Computed values

At the LAK on r²SCAN geometries level, an O atom (bonded to 1 In, 2 Ga and 1 Zn at 1.89 to 2.31 Å) in low-density a-InGaZnO4 (ρ = 5.24 g/cm³) (undefected host, quenched structure no. 5) (remark: such values missed their lab check; a learned potential made the glass) shows a nuclear quadrupole coupling constant C_Q of ¹⁷O of 2.57 MHz.